Simulation summary

F⁻ pathway for Si–O cleavage of the SiO_xN_y model cluster Si(OSiH₃)₂(NH₂)-OSiH₃ in water, 3 added explicit waters, c(etchant) = 1 mol/L, along the associative path; ωB97M-V/C-PCM//B3LYP-D4 (remark: this method missed its lab check; the change with temperature is unreliable); decadic logarithm of the Eyring–Polanyi rate per bond in s⁻¹ at 80 °C with etchant at 1 mol dm⁻³ 0.1
NiSi (Pnma), randomly placed Si atoms on Ni sites, 3.1 per 100 lattice sites, or 6% of the Ni sites, atoms at rest, averaged over directions; r2SCAN + Kubo-Greenwood on PBEsol geometries (remark: not checked against measurements; a cell changed shape, which a film might not allow); residual (zero-temperature) resistivity 44.6 μΩ·cm; ratio of residual resistivity ρ0 to defect content 14 μΩ cm per % of sites